Calculated properties

TaN (P-6m2, no. 187), unsupported 0.51-nm-thick nanosheet with (10-10) faces, made, 4 atomic layers, unlike faces with the top one Ta-terminated
functional: RPBE on rescaled r²SCAN geometries
remark: a lower magnetic state may have been missed
Fermi-level DOS per atom: 0.465 states/(eV atom)

Rh(CH2CHCH2)(CO)* → Rh(CH2CHCH2)* + CO* on Al/Rh-terminated RhAl(110)
functional: r²SCAN+rVV10//rev-vdW-DF2
remark: this method puts whole depositions too far uphill
energy change of the surface reaction, each species adsorbed on its own: 0.35 eV

bare amorphous Al2O3, reaction Al* + 3 HCl(g) + 2 pyridine(g) → Al vacancy holding 3 H + AlCl3(py)2(g) (py = pyridine) at a top Al atom (originally bonded to 3 O), 1.11 nm² cell
functional: r²SCAN+rVV10
remark: not checked against measurements; one patch of a glass that a learned potential made
overall reaction energy per atom removed: -4.66 eV

gaseous AlCl2(NMe2)⁺, doublet, cation of: dichloro(dimethylamido)aluminium
functional: ωB97X-D3(BJ)
Hirshfeld atomic charge of Al: 0.68 e
Hirshfeld partial charge on each chlorine atom: -0.09 e
Hirshfeld charge of the dimethylamido group: 0.50 e
net Hirshfeld spin population at the Al site: 0.05
unpaired spin population on each chlorine from Hirshfeld analysis: 0.00
spin population (Hirshfeld) on N(CH3)2: 0.95